Computed values

Formula, Symmetry, Theory, Remark, Mean electronic dielectric constant ε∞, Directionally averaged long-wavelength refractive index, expt.
wurtzite GaP, P63mc, DFT-PBEsol, doubtful, 10.46, 3.234, "GaP (F-43m): electronic permittivity 9.08, refractive index 3.31 (visible)"